DFT results

r2SCAN meta-GGA gives a Rh3SbTe2(10-10) slab [P63/mmc, no. 194] (remark: on (10−10), nearest to Rh) a r²SCAN barrier height E_b for dissociative chemisorption of gaseous H2 of 0.14 eV.
r2SCAN meta-GGA gives a Zn2SnSiAs4(102) slab [I-42m, no. 121] (remark: on (102), next to As and Sn) a r²SCAN barrier height E_b for dissociative chemisorption of gaseous H2 of 0.43 eV, a transition-state (TS) energy for H2 splitting at the r2SCAN level of 0.43 eV and a final-state energy for H2 dissociation onto adjacent sites (r2SCAN) of -0.32 eV.
r2SCAN meta-GGA predicts that the (10-11) surface of Ni4Ga3Sb [R3] (remark: on the NiGa side of (10−11), with the saddle 0.25 eV below the gas) has a r²SCAN barrier height E_b for dissociative chemisorption of gaseous H2 of 0 eV.
r2SCAN meta-GGA gives a (201)-oriented surface of bismutohauchecornite (Bi2Ni9S8) (remark: on (201), next to Ni) a r²SCAN barrier height E_b for dissociative chemisorption of gaseous H2 of 0.27 eV, a dissociation barrier of adsorbed H2 (r2SCAN) of 0.34 eV, a transition-state (TS) energy for H2 splitting at the r2SCAN level of 0.27 eV and a final-state energy for H2 dissociation onto adjacent sites (r2SCAN) of 0.07 eV.
r2SCAN meta-GGA gives a MoGeSi(001) slab [Cmcm, no. 63] (remark: on (001), with the saddle 0.36 eV below the gas) a r²SCAN barrier height E_b for dissociative chemisorption of gaseous H2 of 0 eV.
r2SCAN meta-GGA predicts that the (001) surface of Hf3GeO8 [I-42m] (remark: on the second side of (001), next to Hf and O) has a r²SCAN barrier height E_b for dissociative chemisorption of gaseous H2 of 0.63 eV, a dissociation barrier of adsorbed H2 (r2SCAN) of 0.74 eV, a transition-state (TS) energy for H2 splitting at the r2SCAN level of 0.63 eV and a final-state energy for H2 dissociation onto adjacent sites (r2SCAN) of 0.51 eV.
r2SCAN meta-GGA gives a SrCoGe3(100) slab [I4mm, no. 107] (remark: on (100), nearest to Co) a r²SCAN barrier height E_b for dissociative chemisorption of gaseous H2 of 0.09 eV.
r2SCAN meta-GGA gives a Li3Ga2Nb4O8(0001) slab [R-3m, no. 166] (remark: on (0001), next to Ga) a r²SCAN barrier height E_b for dissociative chemisorption of gaseous H2 of 1.53 eV, a transition-state (TS) energy for H2 splitting at the r2SCAN level of 1.53 eV and a final-state energy for H2 dissociation onto adjacent sites (r2SCAN) of 1.36 eV.